DFT results

Within HSE06, Ca2AuPd (Fm-3m) is found to have a computed VBM–CBM gap of 0.0 eV.